DFT results

crystal  space group  theory  remark  result
PbSnO3  R-3  PET-MAD-S 1.6 (machine-learned potential)  doubtful: it relaxed to a cell whose proportions differ from the given one's by over 8%  shear modulus (Hill average) 23.33 GPa; Young's modulus (Hill average) 58.55 GPa; elastic constant C11 150.6 GPa; elastic constant C12 60.03 GPa; elastic constant C13 20.56 GPa; elastic constant C33 21.35 GPa
Al7As5Sb2  R3m  PET-OMAD-S+D3(BJ) (machine-learned potential)  -  shear modulus (Hill average) 32.08 GPa; Young's modulus (Hill average) 82.75 GPa; elastic constant C11 112.7 GPa; elastic constant C12 43.75 GPa; elastic constant C13 37.50 GPa; elastic constant C33 127.6 GPa
RbK4CuAs2  R-3m  DFT-PBEsol  -  shear modulus (Hill average) 7.37 GPa; Young's modulus (Hill average) 19.60 GPa; elastic constant C11 36.78 GPa; elastic constant C12 14.76 GPa; elastic constant C13 6.12 GPa
Pd2AgCu3  Fddd  EAM (force field)  -  shear modulus (Hill average) 33.56 GPa; Young's modulus (Hill average) 93.37 GPa; energy relative to the I4/mmm structure -10.14 meV/atom; Poisson's ratio (Hill average) 0.391; longitudinal speed of sound in a polycrystal 4.295 km/s; transverse speed of sound in a polycrystal 1.815 km/s